DFT results

[rev-vdW-DF2] the reaction CO* → C* + O* on Ru(10-15) (remark: not checked against measurements): energy of reaction with all species adsorbed separately = -0.33 eV
[optB88-vdW//rev-vdW-DF2] the reaction MoH2(EtCp)2* + H* → MoH(EtCp)2* + H2* on Mo(110) (remark: this method puts whole depositions too far uphill): energy of reaction with all species adsorbed separately = 0.76 eV